Calculated properties

1. Sr5SSe4 (I4/mmm), (100) facet, film 4.4 angstroms in thickness: DFT-r2SCAN ionization energy 4.7 eV
2. SrMg3SnN4 (Cm), (010) facet, film 6.9 angstroms in thickness: WC ionization energy 3.7 eV